DFT results

Q: What does r2SCAN give for Th2Fe17 (R-3m)?
A: The unscreened Drude plasma energy is 3.05 eV, the smallest principal value of unscreened ħω_p is 2.96 eV, the lowest bulk plasmon energy is 9.16 eV, the total solar absorptance of an opaque surface is 40 %, the visible light transmittance of a 10 nm film is 20 % and the width of the hyperbolic region is 0.00 eV.

Task: estimate the r2SCAN result for Mg2Al3Ge (R-3m).
Answer: unscreened Drude plasma energy 7.71 eV, smallest principal value of unscreened ħω_p 7.37 eV, lowest bulk plasmon energy 14.64 eV, plasmonic quality factor −ε_1/ε_2 at 633 nm 0.94, total solar absorptance of an opaque surface 19 % and visible light transmittance of a 10 nm film 10 %

Task: estimate the r2SCAN result for ScNi5P (P4/mmm).
Answer: unscreened Drude plasma energy 2.88 eV, smallest principal value of unscreened ħω_p 2.75 eV, lowest bulk plasmon energy 16.43 eV, plasmonic quality factor −ε_1/ε_2 at 633 nm 0.18, total solar absorptance of an opaque surface 42 % and visible light transmittance of a 10 nm film 20 %

Task: estimate the r2SCAN result for Cr2LuSi2 (I4/mmm, #139).
Answer: unscreened Drude plasma energy 3.12 eV, smallest principal value of unscreened ħω_p 2.67 eV, lowest bulk plasmon energy 17.97 eV, total solar absorptance of an opaque surface 50 %, visible light transmittance of a 10 nm film 24 % and width of the hyperbolic region 0.00 eV

Q: What does r2SCAN give for Sr2Pd6CuSi (C2/m)?
A: The unscreened Drude plasma energy is 3.74 eV, the smallest principal value of unscreened ħω_p is 3.45 eV, the total solar absorptance of an opaque surface is 46 %, the visible light transmittance of a 10 nm film is 25 %, the width of the hyperbolic region is 0.00 eV and the average interband ε₂ between 800 and 2500 nm is 20.

Q: What does r2SCAN give for Au5Al2Sn2 (P-1)?
A: The unscreened Drude plasma energy is 5.40 eV, the smallest principal value of unscreened ħω_p is 4.79 eV, the lowest bulk plasmon energy is 10.20 eV, the plasmonic quality factor −ε_1/ε_2 at 633 nm is 0.75, the total solar absorptance of an opaque surface is 27 % and the visible light transmittance of a 10 nm film is 21 %.

Task: estimate the r2SCAN result for Ge2PdPt3 (Pmc2_1, #26).
Answer: unscreened Drude plasma energy 3.82 eV, smallest principal value of unscreened ħω_p 2.81 eV, lowest bulk plasmon energy 17.52 eV, plasmonic quality factor −ε_1/ε_2 at 633 nm 0.01, total solar absorptance of an opaque surface 44 % and visible light transmittance of a 10 nm film 22 %

Q: What does r2SCAN give for Al2Cu2Y (I4/mmm, #139)?
A: The unscreened Drude plasma energy is 6.23 eV, the smallest principal value of unscreened ħω_p is 5.62 eV, the lowest bulk plasmon energy is 14.05 eV, the plasmonic quality factor −ε_1/ε_2 at 633 nm is 0.41, the total solar absorptance of an opaque surface is 35 % and the visible light transmittance of a 10 nm film is 35 %.

Q: What does r2SCAN give for In7SnSr2 (P-4m2, #115)?
A: The unscreened Drude plasma energy is 4.75 eV, the smallest principal value of unscreened ħω_p is 1.88 eV, the lowest bulk plasmon energy is 10.91 eV, the total solar absorptance of an opaque surface is 36 %, the visible light transmittance of a 10 nm film is 15 % and the width of the hyperbolic region is 0.00 eV.

Task: estimate the r2SCAN result for CrB-type PtZr.
Answer: unscreened Drude plasma energy 3.98 eV, smallest principal value of unscreened ħω_p 3.37 eV, lowest bulk plasmon energy 13.78 eV, plasmonic quality factor −ε_1/ε_2 at 633 nm 0.09, total solar absorptance of an opaque surface 43 % and visible light transmittance of a 10 nm film 28 %

Q: What does r2SCAN give for AgAu3La2 (Imm2, #44)?
A: The unscreened Drude plasma energy is 3.63 eV, the smallest principal value of unscreened ħω_p is 3.33 eV, the lowest bulk plasmon energy is 10.34 eV, the plasmonic quality factor −ε_1/ε_2 at 633 nm is 0.28, the total solar absorptance of an opaque surface is 41 % and the visible light transmittance of a 10 nm film is 36 %.

Task: estimate the r2SCAN result for In4NaRb (P6/mmm, #191).
Answer: unscreened Drude plasma energy 3.22 eV, smallest principal value of unscreened ħω_p 2.46 eV, lowest bulk plasmon energy 9.83 eV, total solar absorptance of an opaque surface 47 %, visible light transmittance of a 10 nm film 15 % and width of the hyperbolic region 0.00 eV